DFT results

Boltzmann equation in PET-MAD, on a structure that the potential relaxed and DFT didn't predicts that LaSbS$_3$ (Pna2$_1$) (temperature: 300) has a share of the lattice thermal conductivity that is tunnelling between modes at 300 K by the Boltzmann equation in a learned potential of 14 %, a share of the heat-carrying phonons' scattering that is by four-phonon collisions at 300 K by the Boltzmann equation in a learned potential of 6 % and a free path beyond which half of the heat is carried at 300 K by the Boltzmann equation in a learned potential of 16.7 nm.

r²SCAN, from the optical spectrum predicts that ThGa$_2$C$_2$ (P$\bar{3}$m1) has a plasma energy of the free electrons of 3.25 eV.

r2SCAN predicts that RaRh$_2$Ge$_2$ (I4/mmm) has a magnetic moment of 0.0 μB/atom.

r²SCAN+rVV10 predicts that Cs$_2$GeCl$_4$ (Pnma) has a density of 3.44 g/cm³, an energy above competing phases of 18 meV/atom and a cohesive energy of 3.35 eV/atom.

r2SCAN predicts that CaIr$_2$P$_2$ (I4/mmm) has a formation energy of -0.9 eV/atom.

r2SCAN predicts that NaLi$_2$PH$_2$ (Pmc2$_1$) has a magnetic moment of 0.0 μB/atom.

anisotropic Eliashberg theory in PBEsol gives YRh$_6$Si$_3$P (P$\bar{6}$m2) a superconducting temperature by anisotropic Eliashberg theory of 0.0 K.

r2SCAN predicts that α-sodium orthophosphate (no spin) has a formation energy of -2.4 eV/atom. In the lab, Na3PO4 (P-421c) shows a formation enthalpy of -460 kcal/mol (298 K).

HSE06 gives LiCoTiO$_4$ (Imma) a calculated least direct gap of 3.81 eV.

r2SCAN gives LiScS$_2$ (P3m1) an electronic permittivity of 5.42, a lowest optical vibration at Γ of 166 cm⁻¹, a highest vibration at Γ, with the longitudinal shift of 489 cm⁻¹, a lowest polar vibration of 166 cm⁻¹ and a static birefringence of 1.41.

rev-vdW-DF2 predicts that KMgRhF6 (Pnma) has a density of 3.70 g/cm³ and an energy above competing phases of 8 meV/atom.

r²SCAN+rVV10 gives RbSn2BrF4 (Fmm2) a volume of 21 Å³/atom.